Computed values

According to HISS, an interfacial N dangling bond backed by three Ga, with F added, in Al2O3/Al0.25Ga0.75N(0001) (1.2 Å deep in Al0.25Ga0.75N, interface 2, N-face (000-1) Al0.25Ga0.75N/Al2O3) (remark: one site in one model; shallow levels aren't counted; a lower structure may be missing; the passivant doesn't stay bonded at the defect; the defect moves or rebonds away from this site; its depth differs with its charge) has a stable charge with the Fermi level at the VBM of Al0.25Ga0.75N of 0.00 e and a stable charge with the Fermi level at the CBM of Al0.25Ga0.75N of -2 e. At the TASK level, an N vacancy near the interface of Si3N4 on polar Al0.25Ga0.75N surfaces (distance into Al0.25Ga0.75N from interface 1 of 1.4 Å, interface 1 being the metal-polar (0001) face of Al0.25Ga0.75N against Si3N4, neighbours 4 Ga) (remark: one site in one model; shallow levels aren't counted) shows a stable charge with the Fermi level at the VBM of Al0.25Ga0.75N of 3 e and a stable charge with the Fermi level at the CBM of Al0.25Ga0.75N of -1 e.